When Re on Mo's site next to a vacancy of Mo in Mo (space group Im-3m) (in the lowest form on its migration path) is calculated with r²SCAN (remark: a rival form or path lies close; the same calculation in PBEsol missed its lab check), the relaxation volume is -6.6 Å³. We ran HSE on a vacancy–P defect pair (V_{N}–P_{N}) in beta-silicon nitride (space group P6₃/m, hexagonal) (in the lowest form on its migration path) (remark: a rival form or path lies close; not checked against measurements) and found that its relaxation volume (charge +1, Fermi level at the valence band top) is 8.2 Å³ and its relaxation volume (charge +1, Fermi level at the conduction band bottom) is 10.4 Å³. We ran GGA-PBEsol on Zr on Ga's site next to a vacancy of Ga in wurtzite GaN (space group P63mc) (in the lowest form on its migration path) (remark: a rival form or path lies close; not checked against measurements) and found that its relaxation volume (charge -2, Fermi level at the valence band top) is 6.7 Å³ and its relaxation volume (charge -2, Fermi level at the conduction band bottom) is -4.5 Å³. We ran HSE on a H–F defect pair (Hᵢ–Fᵢ) in monoclinic hafnia (space group P2₁/c, monoclinic) (in its lowest form at each charge) (remark: not checked against measurements) and found that its relaxation volume (charge +1, Fermi level at the valence band top) is 1.9 Å³ and its relaxation volume (charge +1, Fermi level at the conduction band bottom) is 1.9 Å³. When Zr on W's site in W (space group Im-3m) is calculated with GGA-PBEsol (remark: this method missed its lab check), the relaxation volume is 3.9 Å³, the slope of the formation energy with tensile biaxial strain in the (110) plane is -91 meV/% and the slope of the formation energy with tensile strain under uniaxial stress along [100] is -35 meV/%. We ran HSE on a vacancy of N in Si2N2O (space group Cmc21) (in its lowest form at each charge) (remark: not checked against measurements) and found that its relaxation volume (charge +1, Fermi level at the valence band top) is -7.9 Å³, its relaxation volume (charge +1, Fermi level at the conduction band bottom) is 1.4 Å³, its slope of the formation energy with tensile biaxial strain in the (001) plane (charge +1, Fermi level at the valence band top) is 107 meV/% and its slope of the formation energy with tensile strain under uniaxial stress along [100] (charge +1, Fermi level at the valence band top) is 41 meV/%. When an O–H defect pair (Oᵢ–Hᵢ) in monoclinic HZO (space group Pc, monoclinic) (an ordered alloy, in its lowest form at each charge) is calculated with r²SCAN (remark: not checked against measurements), the relaxation volume (charge -1, Fermi level at the valence band top) is 9.8 Å³, the relaxation volume (charge -1, Fermi level at the conduction band bottom) is 7.7 Å³, the slope of the formation energy with tensile biaxial strain in the (001) plane (charge -1, Fermi level at the valence band top) is -106 meV/% and the slope of the formation energy with tensile strain under uniaxial stress along [100] (charge -1, Fermi level at the valence band top) is -28 meV/%. We ran r²SCAN on a Cl atom occupying a Rh lattice site in orthorhombic Rh₂Si (space group Pnma, orthorhombic) (the 4c Rh site whose nearest neighbor is Si at 2.47 Å) and found that its relaxation volume (192-site supercell) is 7.4 Å³, its distance from the defect atom to the nearest Rh atom is 2.40 Å, its displacement of the Cl defect atom from the center of its site is 0.59 Å and its Bader charge of the Cl defect atom is -0.50 e.